Relaxed structures from a DFT study of these cases:
- Rh in place of one Ir atom 0.6 Å below the Si-terminated IrSi(011) surface; axes b < a < c
- Rh in place of one Ir atom 0.8 Å below the Si-terminated IrSi(011) surface; axes b < a < c
- Rh in place of one Ir atom 3.5 Å below the Si-terminated IrSi(011) surface; axes b < a < c

They can include metastable forms, forms that only their symmetry keeps from distorting, and reference structures, such as a clean host or a free molecule. Many lattices were held, and may come from another functional. Learned potentials proposed many of the starting structures, and made any amorphous part.

A slab (31 Ir, 1 Rh and 32 Si atoms), relaxed in rev-vdW-DF2 with the first 20 atoms held:
64
Lattice="9.0045 0 0 -2.1388 8.7468 0 0 0 24.1" pbc="T T F"
Si 1.628 0.965 5.5
Si 7.384 2.563 5.5
Si 5.061 5.339 5.5
Si 1.812 6.936 5.5
Ir 3.87 0.513 6.288
Ir 8.356 0.492 6.288
Ir 2.784 4.865 6.288
Ir 7.303 4.887 6.288
Ir 0.675 2.987 6.55
Ir 5.194 3.008 6.55
Ir -0.377 7.381 6.55
Ir 4.108 7.36 6.55
Si 6.166 0.937 7.338
Si 2.918 2.535 7.338
Si 0.594 5.311 7.338
Si 6.351 6.908 7.338
Si 2.835 0.018 8.418
Si 8.591 1.615 8.418
Si 6.268 4.391 8.418
Si 3.02 5.989 8.418
Ir -0.479 3.931 9.238
Ir 4 3.908 9.242
Ir -1.571 8.281 9.241
Ir 2.953 8.305 9.241
Ir 1.883 2.03 9.458
Ir 6.411 2.063 9.459
Ir 0.842 6.437 9.457
Ir 5.316 6.4 9.461
Si 4.139 1.59 10.237
Si 1.801 4.35 10.242
Si -1.427 5.963 10.231
Si 5.233 8.721 10.238
Si 0.756 0.705 11.341
Si 7.43 3.471 11.34
Si 4.183 5.074 11.345
Si 1.865 7.845 11.345
Ir 0.66 3.022 12.128
Ir 5.153 3.01 12.131
Ir -0.411 7.382 12.12
Ir 4.099 7.393 12.135
Ir 3.047 1.134 12.313
Ir 7.557 1.142 12.315
Ir 1.988 5.511 12.329
Ir 6.478 5.505 12.296
Si 6.397 7.824 13.145
Si 5.283 0.677 13.159
Si 2.959 3.45 13.176
Si -0.295 5.055 13.156
Si -0.33 2.429 14.296
Si 5.484 4.108 14.3
Si 3.104 6.778 14.299
Si -0.074 8.48 14.289
Ir 5.43 6.424 14.95
Ir 6.407 1.938 14.995
Ir 2.001 2.061 14.982
Ir 0.836 6.308 14.991
Ir 4.295 0.091 15.234
Ir 8.851 0.173 15.225
Ir 7.716 4.477 15.231
Rh 3.271 4.539 15.255
Si 4.225 2.445 15.801
Si 0.973 4.042 15.81
Si -1.338 6.833 15.822
Si 4.414 8.403 15.812

A slab (31 Ir, 1 Rh and 32 Si atoms), relaxed in rev-vdW-DF2 with the first 20 atoms held:
64
Lattice="9.0045 0 0 -2.1388 8.7468 0 0 0 24.1" pbc="T T F"
Si 1.628 0.965 5.5
Si 7.384 2.563 5.5
Si 5.061 5.339 5.5
Si 1.812 6.936 5.5
Ir 3.87 0.513 6.288
Ir 8.356 0.492 6.288
Ir 2.784 4.865 6.288
Ir 7.303 4.887 6.288
Ir 0.675 2.987 6.55
Ir 5.194 3.008 6.55
Ir -0.377 7.381 6.55
Ir 4.108 7.36 6.55
Si 6.166 0.937 7.338
Si 2.918 2.535 7.338
Si 0.594 5.311 7.338
Si 6.351 6.908 7.338
Si 2.835 0.018 8.418
Si 8.591 1.615 8.418
Si 6.268 4.391 8.418
Si 3.02 5.989 8.418
Ir -0.478 3.933 9.238
Ir 4.001 3.908 9.246
Ir -1.57 8.28 9.239
Ir 2.954 8.304 9.244
Ir 1.884 2.028 9.458
Ir 6.414 2.063 9.456
Ir 0.843 6.436 9.461
Ir 5.317 6.4 9.46
Si 4.141 1.588 10.231
Si 1.802 4.35 10.241
Si -1.427 5.965 10.23
Si 5.235 8.721 10.235
Si 0.756 0.701 11.342
Si 7.431 3.478 11.34
Si 4.183 5.079 11.348
Si 1.863 7.844 11.348
Ir 0.661 3.024 12.117
Ir 5.156 3.01 12.115
Ir -0.411 7.382 12.131
Ir 4.1 7.396 12.13
Ir 3.044 1.136 12.303
Ir 7.557 1.149 12.308
Ir 1.981 5.52 12.33
Ir 6.478 5.511 12.299
Si 5.286 0.685 13.158
Si 2.956 3.443 13.156
Si -0.292 5.056 13.164
Si 6.397 7.831 13.152
Si -0.289 2.411 14.293
Si 5.527 4.092 14.283
Si 3.112 6.792 14.305
Si -0.03 8.453 14.303
Ir 6.448 1.937 14.994
Ir 2.026 2.026 15
Rh 0.865 6.3 15.016
Ir 5.449 6.41 14.968
Ir 4.324 0.1 15.24
Ir 8.88 0.153 15.24
Ir 3.298 4.535 15.226
Ir 7.761 4.468 15.251
Si 4.268 2.455 15.821
Si 1.011 4.023 15.808
Si -1.318 6.804 15.801
Si 4.442 8.403 15.812

A slab (31 Ir, 1 Rh and 32 Si atoms), relaxed in rev-vdW-DF2 with the first 20 atoms held:
64
Lattice="9.0045 0 0 -2.1388 8.7468 0 0 0 24.1" pbc="T T F"
Si 1.628 0.965 5.5
Si 7.384 2.563 5.5
Si 5.061 5.339 5.5
Si 1.812 6.936 5.5
Ir 3.87 0.513 6.288
Ir 8.356 0.492 6.288
Ir 2.784 4.865 6.288
Ir 7.303 4.887 6.288
Ir 0.675 2.987 6.55
Ir 5.194 3.008 6.55
Ir -0.377 7.381 6.55
Ir 4.108 7.36 6.55
Si 6.166 0.937 7.338
Si 2.918 2.535 7.338
Si 0.594 5.311 7.338
Si 6.351 6.908 7.338
Si 2.835 0.018 8.418
Si 8.591 1.615 8.418
Si 6.268 4.391 8.418
Si 3.02 5.989 8.418
Ir -0.479 3.929 9.245
Ir 4.002 3.906 9.245
Ir -1.57 8.276 9.237
Ir 2.949 8.306 9.25
Ir 1.883 2.028 9.456
Ir 6.41 2.061 9.458
Ir 0.842 6.434 9.458
Ir 5.315 6.4 9.459
Si 1.803 4.347 10.232
Si -1.431 5.963 10.228
Si 5.236 8.721 10.227
Si 4.132 1.592 10.251
Si 0.754 0.716 11.335
Si 7.414 3.482 11.338
Si 4.173 5.086 11.343
Si 1.841 7.86 11.347
Ir 0.656 3.034 12.102
Ir 5.138 3.009 12.113
Ir -0.425 7.4 12.107
Ir 4.085 7.407 12.117
Rh 3.031 1.145 12.316
Ir 7.548 1.156 12.295
Ir 1.971 5.532 12.307
Ir 6.465 5.515 12.3
Si 5.275 0.703 13.137
Si 6.382 7.835 13.144
Si 2.941 3.451 13.152
Si -0.298 5.067 13.156
Si -0.316 2.435 14.28
Si 5.499 4.11 14.285
Si 3.107 6.799 14.286
Si -0.076 8.478 14.278
Ir 6.417 1.948 14.978
Ir 1.995 2.049 14.989
Ir 0.843 6.319 14.995
Ir 5.429 6.428 14.978
Ir 4.29 0.109 15.207
Ir 8.85 0.177 15.222
Ir 3.281 4.546 15.23
Ir 7.729 4.481 15.233
Si 4.24 2.458 15.804
Si 0.982 4.044 15.812
Si -1.335 6.837 15.813
Si 4.412 8.422 15.796
